Within optB88-vdW//rev-vdW-DF2, the CCOH adsorbate on Ru(10-15) (remark: the same calculation in rev-vdW-DF2 missed its lab check) is found to have a formation energy w.r.t. CH4(g) + H2O(g) + H2(g) of 1.90 eV.